DFT results

ωB97M-V/SMD//B3LYP-D4 run on the first transition state in the aqueous oxidation of the Si-H bond of SiHF2-H by H2O2, 3 further explicit waters, etchant at 1 mol/L, multistep oxidation; at this point: Si-O forms and H transfer finished: bond order (Wiberg) of the Si–H linkage to the departing fragment = 0.86, net atomic charge of the silicon centre from intrinsic atomic orbitals = 1.46 e, partial charge on the leaving hydrogen from intrinsic atomic orbital analysis = -0.23 e, Wiberg bond index of the forming Si–O bond = 0.35
ωB97M-V/SMD//B3LYP-D4 run on second transition state in the aqueous cleavage of the Si-H bond of Si(OSiH3)(SiH3)2-H (a cluster model of silicon's native oxide) by F⁻, 3 further explicit waters, etchant at 1 mol/L, associative path; at this point: Si-H breaks and H transfer finished: bond order (Wiberg) of the Si–H linkage to the departing fragment = 0.13, net atomic charge of the silicon centre from intrinsic atomic orbitals = 1.07 e, partial charge on the leaving hydrogen from intrinsic atomic orbital analysis = -0.26 e
ωB97M-V/SMD//B3LYP-D4 run on the first transition state in the aqueous cleavage of the Si-H bond of SiH2(GeH3)-H (a cluster model of SiGe) by HF, 3 further explicit waters, etchant at 1 mol/L, associative path; at this point: Si-F forms and 2 H transfers finished: bond order (Wiberg) of the Si–H linkage to the departing fragment = 0.89, net atomic charge of the silicon centre from intrinsic atomic orbitals = 0.69 e, partial charge on the leaving hydrogen from intrinsic atomic orbital analysis = -0.20 e, Wiberg bond index of the forming Si–F bond = 0.29
ωB97M-V/SMD//B3LYP-D4 run on the second transition state in the aqueous cleavage of the Si-H bond of Si(OSiH3)(SiH3)(OH)-H (a cluster model of silicon with oxygen) by OH⁻, 3 further explicit waters, etchant at 1 mol/L, associative path; at this point: Si-H breaks finished: bond order (Wiberg) of the Si–H linkage to the departing fragment = 0.23, net atomic charge of the silicon centre from intrinsic atomic orbitals = 1.44 e, partial charge on the leaving hydrogen from intrinsic atomic orbital analysis = -0.44 e
ωB97M-V/SMD//B3LYP-D4 run on the first transition state in the aqueous oxidation of the Si-H bond of Si(SiH3)(OH)2-H (a cluster model of silicon) by peracetic acid, 3 further explicit waters, etchant at 1 mol/L, multistep oxidation; at this point: Si-O forms and 3 H transfers finished: bond order (Wiberg) of the Si–H linkage to the departing fragment = 0.82, net atomic charge of the silicon centre from intrinsic atomic orbitals = 1.21 e, partial charge on the leaving hydrogen from intrinsic atomic orbital analysis = -0.22 e, Wiberg bond index of the forming Si–O bond = 0.36
ωB97M-V/SMD//B3LYP-D4 run on first transition state in the aqueous cleavage of the Si-H bond of Si(OSiH3)2(SiH3)-H (a cluster model of silicon's native oxide) by OH⁻, 3 further explicit waters, etchant at 1 mol/L, associative path; at this point: Si-O forms and H transfer finished: bond order (Wiberg) of the Si–H linkage to the departing fragment = 0.87, net atomic charge of the silicon centre from intrinsic atomic orbitals = 1.22 e, partial charge on the leaving hydrogen from intrinsic atomic orbital analysis = -0.18 e, Wiberg bond index of the forming Si–O bond = 0.11
ωB97M-V/SMD//B3LYP-D4 run on the first transition state in the aqueous cleavage of the Si-H bond of Si(SiH3)(CH3)(OH)-H (a cluster model of silicon with carbon) by F⁻, 3 further explicit waters, etchant at 1 mol/L, associative path; at this point: Si-F forms finished: bond order (Wiberg) of the Si–H linkage to the departing fragment = 0.91, net atomic charge of the silicon centre from intrinsic atomic orbitals = 1.07 e, partial charge on the leaving hydrogen from intrinsic atomic orbital analysis = -0.17 e, Wiberg bond index of the forming Si–F bond = 0.17
ωB97M-V/SMD//B3LYP-D4 run on first transition state in the aqueous cleavage of the Si-H bond of SiH(GeH3)F-H (a cluster model of SiGe) by HF2⁻, 3 further explicit waters, etchant at 1 mol/L, associative path; at this point: Si-F forms and H transfer finished: bond order (Wiberg) of the Si–H linkage to the departing fragment = 0.92, net atomic charge of the silicon centre from intrinsic atomic orbitals = 0.95 e, partial charge on the leaving hydrogen from intrinsic atomic orbital analysis = -0.17 e, Wiberg bond index of the forming Si–F bond = 0.18
ωB97M-V/SMD//B3LYP-D4 run on second transition state in the aqueous cleavage of the Si-H bond of Si(OH)2F-H by HF2⁻, 3 further explicit waters, etchant at 1 mol/L, associative path; at this point: Si-H breaks and H transfer finished: bond order (Wiberg) of the Si–H linkage to the departing fragment = 0.33, net atomic charge of the silicon centre from intrinsic atomic orbitals = 1.90 e, partial charge on the leaving hydrogen from intrinsic atomic orbital analysis = -0.29 e
ωB97M-V/SMD//B3LYP-D4 run on the second intermediate in the aqueous oxidation of the Si-H bond of SiH2F-H by H2O2, 3 further explicit waters, etchant at 1 mol/L, multistep oxidation; at this point: adduct finished: bond order (Wiberg) of the Si–H linkage to the departing fragment = 0.88, net atomic charge of the silicon centre from intrinsic atomic orbitals = 1.07 e, partial charge on the leaving hydrogen from intrinsic atomic orbital analysis = -0.22 e, Si-O WBO (newly formed bond) = 0.39
ωB97M-V/SMD//B3LYP-D4 run on second transition state in the aqueous cleavage of the Si-H bond of Si(SiH3)2F-H (a cluster model of silicon) by water, 3 further explicit waters, in pure water, associative path; at this point: Si-H breaks and H transfer finished: bond order (Wiberg) of the Si–H linkage to the departing fragment = 0.35, net atomic charge of the silicon centre from intrinsic atomic orbitals = 1.00 e, partial charge on the leaving hydrogen from intrinsic atomic orbital analysis = -0.30 e
ωB97M-V/SMD//B3LYP-D4 run on first transition state in the aqueous cleavage of the Si-H bond of Si(SiH3)F2-H (a cluster model of silicon) by water, 3 further explicit waters, in pure water, associative path; at this point: Si-O forms and 2 H transfers finished: bond order (Wiberg) of the Si–H linkage to the departing fragment = 0.85, net atomic charge of the silicon centre from intrinsic atomic orbitals = 1.33 e, partial charge on the leaving hydrogen from intrinsic atomic orbital analysis = -0.23 e, Wiberg bond index of the forming Si–O bond = 0.50
ωB97M-V/SMD//B3LYP-D4 run on first intermediate in the aqueous cleavage of the Si-H bond of Si(SiH3)(NH2)(OH)-H (a cluster model of silicon with nitrogen) by HF2⁻, 3 further explicit waters, etchant at 1 mol/L, associative path; at this point: adduct finished: bond order (Wiberg) of the Si–H linkage to the departing fragment = 0.86, net atomic charge of the silicon centre from intrinsic atomic orbitals = 1.24 e, partial charge on the leaving hydrogen from intrinsic atomic orbital analysis = -0.21 e, Si-F WBO (newly formed bond) = 0.46
ωB97M-V/SMD//B3LYP-D4 run on second transition state in the aqueous cleavage of the Si-H bond of Si(GeH3)2F-H (a cluster model of SiGe) by water, 3 further explicit waters, in pure water, associative path; at this point: Si-H breaks and H transfer finished: bond order (Wiberg) of the Si–H linkage to the departing fragment = 0.37, net atomic charge of the silicon centre from intrinsic atomic orbitals = 1.06 e, partial charge on the leaving hydrogen from intrinsic atomic orbital analysis = -0.28 e
ωB97M-V/SMD//B3LYP-D4 run on second transition state in the aqueous cleavage of the Si-H bond of Si(SiH3)(CH3)(OH)-H (a cluster model of silicon with carbon) by water, 3 further explicit waters, in pure water, associative path; at this point: Si-H breaks and 2 H transfers finished: bond order (Wiberg) of the Si–H linkage to the departing fragment = 0.52, net atomic charge of the silicon centre from intrinsic atomic orbitals = 1.22 e, partial charge on the leaving hydrogen from intrinsic atomic orbital analysis = -0.35 e
ωB97M-V/SMD//B3LYP-D4 run on the intermediate in the aqueous cleavage of the Si-H bond of SiH(SiH3)2-H (a cluster model of silicon) by HF with acetic acid, 3 further explicit waters, etchant at 1 mol/L, its parts already together, associative path; at this point: adduct finished: bond order (Wiberg) of the Si–H linkage to the departing fragment = 0.71, net atomic charge of the silicon centre from intrinsic atomic orbitals = 0.43 e, partial charge on the leaving hydrogen from intrinsic atomic orbital analysis = -0.29 e, Si-F WBO (newly formed bond) = 0.27
ωB97M-V/SMD//B3LYP-D4 run on second transition state in the aqueous oxidation of the Si-H bond of Si(SiH3)(SnH3)(OH)-H (a cluster model of SiGeSn) by HO2⁻, 3 further explicit waters, etchant at 1 mol/L, multistep oxidation; at this point: H-O forms, Si-H breaks, O-O breaks and 2 H transfers (remark: probably too high, as this functional overestimates saddles with a long O-O bond) finished: bond order (Wiberg) of the Si–H linkage to the departing fragment = 0.57, net atomic charge of the silicon centre from intrinsic atomic orbitals = 0.91 e, partial charge on the leaving hydrogen from intrinsic atomic orbital analysis = -0.12 e
ωB97M-V/SMD//B3LYP-D4 run on second transition state in the aqueous cleavage of the Si-H bond of SiH-H on an edge of a ten-atom cage cut from silicon and capped with H, as on a (100) face (a cluster model of silicon) by HF2⁻, 3 further explicit waters, etchant at 1 mol/L, associative path; at this point: Si-H breaks and H transfer finished: bond order (Wiberg) of the Si–H linkage to the departing fragment = 0.30, net atomic charge of the silicon centre from intrinsic atomic orbitals = 0.62 e, partial charge on the leaving hydrogen from intrinsic atomic orbital analysis = -0.26 e
ωB97M-V/SMD//B3LYP-D4 run on first transition state in the aqueous cleavage of the Si-H bond of SiH(SiH3)2-H (a cluster model of silicon) by OH⁻, 6 further explicit waters, etchant at 1 mol/L, associative path; at this point: Si-O forms finished: bond order (Wiberg) of the Si–H linkage to the departing fragment = 0.83, net atomic charge of the silicon centre from intrinsic atomic orbitals = 0.30 e, partial charge on the leaving hydrogen from intrinsic atomic orbital analysis = -0.24 e, Wiberg bond index of the forming Si–O bond = 0.19
ωB97M-V/SMD//B3LYP-D4 run on intermediate in the aqueous oxidation of the Si-H bond of Si(SiH3)3-H (a cluster model of silicon) by H2O2, 3 further explicit waters, etchant at 1 mol/L, multistep oxidation; at this point: adduct finished: bond order (Wiberg) of the Si–H linkage to the departing fragment = 0.91, net atomic charge of the silicon centre from intrinsic atomic orbitals = 0.21 e, partial charge on the leaving hydrogen from intrinsic atomic orbital analysis = -0.14 e, Si-O WBO (newly formed bond) = 0.21
ωB97M-V/SMD//B3LYP-D4 run on SiF₃–H in an aqueous environment, before any attack on the bond shown by the dash finished: bond order (Wiberg) of the Si–H linkage to the departing fragment = 0.87, net atomic charge of the silicon centre from intrinsic atomic orbitals = 1.90 e, partial charge on the leaving hydrogen from intrinsic atomic orbital analysis = -0.18 e, HOMO energy = -13.462 eV, E_LUMO (possibly a diffuse state) = 1.014 eV
ωB97M-V/SMD//B3LYP-D4 run on the first transition state in the aqueous oxidation of the Si-H bond of Si(SiH3)(PH2)(OH)-H (a cluster model of silicon with phosphorus) by HO2⁻, 3 further explicit waters, etchant at 1 mol/L, multistep oxidation; at this point: Si-O forms finished: bond order (Wiberg) of the Si–H linkage to the departing fragment = 0.84, net atomic charge of the silicon centre from intrinsic atomic orbitals = 0.85 e, partial charge on the leaving hydrogen from intrinsic atomic orbital analysis = -0.22 e, Wiberg bond index of the forming Si–O bond = 0.17
ωB97M-V/SMD//B3LYP-D4 run on first transition state in the aqueous oxidation of the Si-H bond of Si(OH)2F-H by HO2⁻, 3 further explicit waters, etchant at 1 mol/L, multistep oxidation; at this point: Si-O forms finished: bond order (Wiberg) of the Si–H linkage to the departing fragment = 0.82, net atomic charge of the silicon centre from intrinsic atomic orbitals = 1.73 e, partial charge on the leaving hydrogen from intrinsic atomic orbital analysis = -0.24 e, Wiberg bond index of the forming Si–O bond = 0.10
ωB97M-V/SMD//B3LYP-D4 run on second transition state in the aqueous cleavage of the Si-H bond of Si(GeH3)(OH)2-H (a cluster model of SiGe) by HF2⁻, 3 further explicit waters, etchant at 1 mol/L, associative path; at this point: Si-H breaks and H transfer finished: bond order (Wiberg) of the Si–H linkage to the departing fragment = 0.34, net atomic charge of the silicon centre from intrinsic atomic orbitals = 1.50 e, partial charge on the leaving hydrogen from intrinsic atomic orbital analysis = -0.33 e
ωB97M-V/SMD//B3LYP-D4 run on first transition state in the aqueous cleavage of the Si-H bond of Si(SiH3)(OH)2-H (a cluster model of silicon) by OH⁻, 3 further explicit waters, etchant at 1 mol/L, associative path; at this point: Si-O forms finished: bond order (Wiberg) of the Si–H linkage to the departing fragment = 0.82, net atomic charge of the silicon centre from intrinsic atomic orbitals = 1.23 e, partial charge on the leaving hydrogen from intrinsic atomic orbital analysis = -0.25 e, Wiberg bond index of the forming Si–O bond = 0.17
ωB97M-V/SMD//B3LYP-D4 run on second transition state in the aqueous cleavage of the Si-H bond of SiH(SiH3)2-H (a cluster model of silicon) by HF2⁻, 3 further explicit waters, etchant at 1 mol/L, associative path; at this point: Si-H breaks and H transfer finished: bond order (Wiberg) of the Si–H linkage to the departing fragment = 0.35, net atomic charge of the silicon centre from intrinsic atomic orbitals = 0.57 e, partial charge on the leaving hydrogen from intrinsic atomic orbital analysis = -0.29 e
ωB97M-V/SMD//B3LYP-D4 run on intermediate in the aqueous cleavage of the Si-H bond of SiH2(GeH3)-H (a cluster model of SiGe) by HF, 3 further explicit waters, etchant at 1 mol/L, associative path; at this point: adduct finished: bond order (Wiberg) of the Si–H linkage to the departing fragment = 0.89, net atomic charge of the silicon centre from intrinsic atomic orbitals = 0.71 e, partial charge on the leaving hydrogen from intrinsic atomic orbital analysis = -0.20 e, Si-F WBO (newly formed bond) = 0.31
ωB97M-V/SMD//B3LYP-D4 run on second transition state in the aqueous cleavage of the Si-H bond of SiF3-H by F⁻, 3 further explicit waters, etchant at 1 mol/L, associative path; at this point: Si-O forms finished: bond order (Wiberg) of the Si–H linkage to the departing fragment = 0.82, net atomic charge of the silicon centre from intrinsic atomic orbitals = 1.79 e, partial charge on the leaving hydrogen from intrinsic atomic orbital analysis = -0.27 e, Wiberg bond index of the forming Si–O bond = 0.08
ωB97M-V/SMD//B3LYP-D4 run on first intermediate in the aqueous cleavage of the Si-H bond of Si(OSiH3)2(SiH3)-H (a cluster model of silicon's native oxide) by HF2⁻, 3 further explicit waters, etchant at 1 mol/L, associative path; at this point: adduct finished: bond order (Wiberg) of the Si–H linkage to the departing fragment = 0.86, net atomic charge of the silicon centre from intrinsic atomic orbitals = 1.20 e, partial charge on the leaving hydrogen from intrinsic atomic orbital analysis = -0.20 e
ωB97M-V/SMD//B3LYP-D4 run on first transition state in the aqueous oxidation of the Si-H bond of Si(OH)F2-H by H2O2, 3 further explicit waters, etchant at 1 mol/L, multistep oxidation; at this point: Si-O forms and H transfer finished: bond order (Wiberg) of the Si–H linkage to the departing fragment = 0.85, net atomic charge of the silicon centre from intrinsic atomic orbitals = 1.77 e, partial charge on the leaving hydrogen from intrinsic atomic orbital analysis = -0.20 e, Wiberg bond index of the forming Si–O bond = 0.20
ωB97M-V/SMD//B3LYP-D4 run on SiH₂F–H in an aqueous environment, before any attack on the bond shown by the dash finished: bond order (Wiberg) of the Si–H linkage to the departing fragment = 0.92, net atomic charge of the silicon centre from intrinsic atomic orbitals = 1.12 e, partial charge on the leaving hydrogen from intrinsic atomic orbital analysis = -0.17 e, HOMO energy = -11.943 eV, E_LUMO (possibly a diffuse state) = 1.063 eV
ωB97M-V/SMD//B3LYP-D4 run on intermediate in the aqueous cleavage of the Si-H bond of Si(SiH3)(NH2)(OH)-H (a cluster model of silicon with nitrogen) by water, 3 further explicit waters, in pure water, associative path; at this point: adduct finished: bond order (Wiberg) of the Si–H linkage to the departing fragment = 0.85, net atomic charge of the silicon centre from intrinsic atomic orbitals = 1.21 e, partial charge on the leaving hydrogen from intrinsic atomic orbital analysis = -0.22 e